{"compound": "In₂O₃ in the amorphous phase", "system": "nearest metal to an H on metal at an O vacancy holding two H (charge 0)", "method": "r2SCAN meta-GGA", "remark": "such values missed their lab check, which had only other elements; a learned potential made the glass; some sites aren't minima in HSE06; some sites include a lasting rearrangement of the glass", "site-averaged magnitude of C_Q for ¹¹⁵In (14 sites with In in that position) [MHz]": 259, "unsigned quadrupolar coupling C_Q of the ¹¹⁵In nucleus, lowest value among 14 sites where the species is In [MHz]": 141, "magnitude of the ¹¹⁵In NQCC C_Q, highest of 14 In-occupied sites [MHz]": 465, "1σ scatter of absolute ¹¹⁵In C_Q values over 14 sites occupied by In [MHz]": 84, "size of the quadrupole coupling C_Q of ¹¹⁵In, mean over the 4 sites where it's bonded to 4 O and 1 H [MHz]": 279, "size of the quadrupole coupling C_Q of ¹¹⁵In, mean over the 6 sites where it's bonded to 5 O and 1 H [MHz]": 266}
{"compound": "formation of SiClI* and an adsorbed iodine atom from SiClI₂* on silicon-terminated C49-type TiSi₂(021) (Miller indices for a < c < b)", "method": "rev-vdW-DF2", "remark": "the surface itself rearranges; further bonds break past the saddle", "TS imaginary mode frequency with a frozen slab (absolute value) [cm-1]": 20, "net atomic Bader charges summed over the adsorbate in the transition state [e]": -0.80}
{"compound": "GaN", "system": "defect pair of a Zn-for-Ga substitution and a Zn-for-Ga substitution, charge 0, spin 1, about Cs symmetry, nucleus: Ga with 4 N at 1.92 to 1.95 Å, 3.7 Å from the atom with the most spin, mean of 2 alike", "method": "HSE06 hybrid DFT", "remark": "probably depends on the cell's size; the isotropic part lacks core polarization", "isotropic hyperfine parameter a(⁶⁹Ga) [MHz]": -24.2, "b(⁶⁹Ga) (axial hf term, A∥ = a + 2b) [MHz]": 0.56}
{"compound": "hexagonal La2O3", "space_group": "P-3m1", "system": "Zr on La's site, charge 0, spin 1/2, about Cs symmetry, nucleus: La with 7 O at 2.36 to 2.69 Å, 4.02 Å from the atom with the most spin, mean of 2 alike", "method": "PBEsol on HSE06 geometries", "remark": "this charge is never the stable one", "integrated spin magnetization in the atom's Voronoi volume [electrons]": 0.008}